DFT results

r²SCAN+rVV10 run on Pu4C2Br5 in C2/m, No. 12 finished: mean Bader charge (Pu) = 1.53 e, mean Bader charge (C) = -1.31 e, mean Bader charge (Br) = -0.70 e
r²SCAN shifted to the HSE06 gap run on CeCdV2O8 in I-4m2 finished: onset of direct absorption at 1 per μm = 3.28 eV, calculated onset above band gap = 0.03 eV, onset of direct absorption at 10 per μm = 3.38 eV, direct absorption at 589 nm = 0.00 per μm, efficiency of an ideal solar cell 0.5 μm thick by direct absorption = 2.4 %
r2SCAN meta-GGA run on Mg2Pd6H in Fm-3m finished: mean Bader basin volume (Mg) = 5.5 Å³, mean Bader basin volume (Pd) = 18.4 Å³, mean Bader basin volume (H) = 2.7 Å³
r²SCAN+rVV10 shifted to the HSE06 gap run on Cs2MnAuSe4 in Amm2 finished: refractive index at 589 nm (along a) = 3.34, refractive index at 589 nm (along b) = 1.81, refractive index at 589 nm (along c) = 2.50
r2SCAN meta-GGA run on cesium niobium oxide (CsNbO3) in P2_1/c, No. 14 finished: energy of formation = -2.73 eV/atom
r²SCAN+U run on CrP4O12 in C2/c, No. 15 finished: density = 2.82 g/cm³
r2SCAN meta-GGA run on intermetallic Ca2Au7Zn in P-4m2, No. 115 finished: states at the Fermi level per eV per atom of its element (Ca 3d) = 0.36, states at the Fermi level per eV per atom of its element (Au 5d) = 0.081, states at the Fermi level per eV per atom of its element (Zn 3d) = 0.008
r²SCAN+U+rVV10 run on C2H6FeO6 in P2_1/c, No. 14 finished: elastic constant (C46) = -2.1 GPa
r²SCAN shifted to the HSE06 gap run on lithium calcium gallium nitride (LiCaGaN2) in P2_1/c, No. 14 finished: refractive index at 589 nm (along b) = 2.32, refractive index at 589 nm (at 15° from c) = 2.33, refractive index at 589 nm (at 15° from a) = 2.38
r2SCAN meta-GGA run on yttrium platinum tin germanide (YPt7Sn2Ge2) in I4/mmm, No. 139 finished: quadrupole coupling size (Ge) = 41.8 MHz, highest NQR line (Ge) = 6.97 MHz
r2SCAN meta-GGA run on intermetallic Sr2CaIr in Pnma, No. 62 finished: states at the Fermi level = 0.48 per eV per atom
r2SCAN meta-GGA run on Ca2MgCu2 in C2/c finished: quadrupole coupling size (Mg) = 3.58 MHz, highest NQR line (Mg) = 0.970 MHz, field gradient Vzz (Cu) = -2.73 ×10²¹ V/m², field gradient's asymmetry (Cu) = 0.71, quadrupole coupling size (Cu) = 14.5 MHz, highest NQR line (Cu) = 7.86 MHz
r²SCAN+rVV10 run on Ba2HOBr in P3m1, No. 156 finished: bulk over shear modulus = 2.17, longitudinal sound speed = 3.63 km/s, transverse sound speed = 1.94 km/s, mean sound speed = 2.17 km/s, Debye temperature = 218 K, minimum lattice thermal conductivity = 0.48 W/(m K)
r²SCAN+rVV10 run on FrNi2Te3 in P-3m1 finished: field gradient Vzz (Fr) = -6.00 ×10²¹ V/m², field gradient's asymmetry (Fr) = 0.00, field gradient Vzz (Te) = -11.7 ×10²¹ V/m², field gradient's asymmetry (Te) = 0.58
r²SCAN+U run on Mn3TiSb2(PO4)6 in P1 finished: hole mass (at 2° from [011]) = 1.2 m_e, hole mass (at 19° from [101]) = 11 m_e, hole mass (at 17° from [110]) = 24 m_e
r²SCAN+rVV10 run on rubidium cerium neptunium sulfide (Rb4CeNp3S8) in R-3m, No. 166 finished: magnetisation = 0.33 T